When Ba2ScRh3 (space group Immm) is calculated with DFT (r2SCAN), the magnetic moment per atom is 0.0 μB per atom.

We ran DFT (r2SCAN) on R-Nb2O5 and found that its magnetic moment per atom is 0.0 μB per atom.

When Ni6Sn2GeSi (space group Pmm2, orthorhombic) is calculated with DFT (PBEsol), the magnetic moment per atom is 0.0 μB per atom.

When PtSi53 (space group R3m) is calculated with DFT (r2SCAN), the magnetic moment per atom is 0.0 μB per atom.

We ran DFT (r2SCAN) on Li4Cr2O5 (space group C2/m) and found that its magnetic moment per atom is 0.0 μB per atom.

We ran r²SCAN+D4 on ThZrIr2Sb2 (space group Pmn2_1, orthorhombic) and found that its magnetic moment per atom is 0.0 μB per atom.

When Rb3GaAs2 (space group Ibam, orthorhombic) is calculated with DFT (r2SCAN), the magnetic moment per atom is 0.0 μB per atom.

We ran DFT (r2SCAN) on K2LiYH6 (space group Fm-3m, cubic) and found that its magnetic moment per atom is 0.0 μB per atom.